{"formula": "33R-SiC", "case": "+3% (0001) biaxial strain", "xc": "DFT-r2SCAN", "static relative permittivity": 10.2, "experiment": "unstrained SiC (6H, P63mc): static permittivity = 9.7 (298 K)"}
{"formula": "Cu3AlGa2O6", "sg": "C2/m", "xc": "DFT-PBEsol", "static relative permittivity": 10.2}
{"formula": "InAl5N4As2", "sg": "R3", "case": "+1.6% biaxial strain in the (0001) plane", "xc": "DFT-PBEsol", "static relative permittivity": 13.7}
{"formula": "Zn3SSeTe", "sg": "Cm, monoclinic", "xc": "r2SCAN+D3(BJ)-ATM", "static relative permittivity": 9.7}